[PET-OMAD-S (machine-learned potential)] Si5 Sn1 in I4̄m2: formation enthalpy = 0.08 eV per atom
[SevenNet-l3i5 (machine-learned potential)] C1 Mo2 N2 Nb1 in I4mm (remark: doubtful: it relaxed to a cell whose proportions differ from the given one's by over 8%): formation enthalpy = -0.43 eV per atom
[DFT (LDA)] Cu1 Rh1 in P3m1: formation enthalpy = 0.07 eV per atom
[DFT-PBEsol] Pb3 Sn1 Te4 in Pm3̄m: formation enthalpy = -0.35 eV per atom